Simulation summary

r2SCAN+rVV10 run on initially bare α-quartz SiO2(0001), closed by siloxane bridges, after adsorbing 7.0 HBr per nm², 1.44 nm² cell (remark: a rebuilt layer, which a real surface needn't reach) finished: conduction band minimum of the slab's upper half relative to vacuum = -1.77 eV
PBE0-D3(BJ)//ωB97X-D3(BJ) run on protonolysis reaction Zr(OH)2F2(g) + H2O(g) → Zr(OH)3F(g) + HF(g) (remark: the same calculation in ωB97M-V missed its lab check on transition metals' reaction enthalpies) finished: molar reaction enthalpy ΔrH at T = 298 K = 51.8 kJ/mol
r2SCAN+rVV10 run on polar orthorhombic (Pca21) HfO2 with Ca on 6.25% of the cation sites and Nb on 12.5% of the cation sites, stress-free, one quasi-random Hf26Nb4Ca2O64 cell, uniform polarization reversal through the tetragonal structure (remark: not checked against measurements; the tetragonal structure is distorted) finished: polarization switching barrier = 60.5 meV per formula unit, end-point energy difference of the switching path (final minus initial) at fixed dopant arrangement = -17.5 meV per formula unit, switched charge density along c divided by two (Ps) = 52.8 μC cm⁻²
r2SCAN with HSE06 band edges run on fluorite ceric oxide, iron at an interstitial site (Fe_{i}) (remark: a lower state may be missing; such peaks were too low in GaN) finished: luminescence peak if a centre of charge +1 captures a hole radiatively = 1.47 eV